Crystal & Space group & Method & Result \\
\hline
ZnMgSe₂ & Cm, no. 8 & HSE06@PBE & calculated minimum vertical band gap 2.828 eV \\
AlSc₄YN₆ & C2, no. 5 & SevenNet-l3i5 (machine-learned potential) & formation enthalpy -1.69 eV atom⁻¹ \\
VNa₂O₃ & Cmc2₁, no. 36 & PBE & largest local spin magnetic moment μ_spin 1.075 μ_B \\
sodium tetrafluoroantimonate (NaSbF₄) & R-3m, no. 166 & LDA & Hill shear modulus 28.06 GPa; Hill Young's modulus EH 73.31 GPa; stiffness matrix element C11 126.7 GPa; stiffness matrix element C12 61.36 GPa; stiffness matrix element C13 38.02 GPa \\